YZr2N3 [P-3m1], (11-20) surface, 9.8 Å film by BEEF-vdW (remark: doubtful: it includes the strain energy of another functional's geometry) → surface energy 2.47 J/m2
BiAs3 [R-3m], (0001)-oriented surface, 7.3 Å thick film by PET-OMAD-S (machine-learned potential) → surface energy 0.19 J/m2
YBiV2O8 [I-4m2], (100) surface, 7.2 Å film by HSE12+SOC (remark: doubtful: it includes the strain energy of another functional's geometry) → surface energy 0.39 J/m2
Ta2NbRu [Fm-3m], (110)-oriented surface, 11.3 Å thick film by PBEsol → surface energy 2.83 J/m2
In2BP3 [I-4m2], (100)-oriented surface, 5.6 Å thick film by r²SCAN → surface energy 0.72 J/m2
Sr4Au2N [I4/mmm], (100) surface, 10.1 Å film by PBEsol → surface energy 0.48 J/m2
Ti2Al3 [P4/m], (110)-oriented surface, 8.9 Å thick film by PET-OMat-S (machine-learned potential) → surface energy 2.11 J/m2
tetragonal rutile vanadium(IV) oxide, (101)-oriented surface, 4.8 Å thick film by r²SCAN → surface energy 1.00 J/m2
indium orthoniobate [C2/m], (001)-oriented surface, 13.3 Å thick film by HISS (remark: doubtful: it includes the strain energy of another functional's geometry) → surface energy 1.01 J/m2
MnCoGe [P-62m], (10-10)-oriented surface, 10.5 Å thick film by MACE-MPA-0 (machine-learned potential) → surface energy 1.73 J/m2
Ca2BiF [P4/nmm], (100)-oriented surface, 11.6 Å thick film by SevenNet-0 (machine-learned potential) → surface energy 0.34 J/m2
BaMg2AgZn [I4mm], (100) surface, 6.8 Å film by PET-MAD-S 1.6 (machine-learned potential) → surface energy 0.71 J/m2
hexagonal TbH3O3, (0001)-oriented surface, 3.5 Å thick film by MACE-MPA-0 (machine-learned potential) (remark: doubtful) → surface energy 0.23 J/m2
SrNi2Si2 [I4/mmm], (101)-oriented surface, 11.2 Å thick film by rMS-RPBEl (remark: doubtful: it includes the strain energy of another functional's geometry) → surface energy 1.10 J/m2
CaPdMnGe2 [I-4m2], (100)-oriented surface, 8.3 Å thick film by LDA (remark: doubtful: it includes the strain energy of another functional's geometry) → surface energy 1.40 J/m2
rock-salt gadolinium monobismuthide, (001)-oriented surface, 12.6 Å thick film by PBEsol → surface energy 0.58 J/m2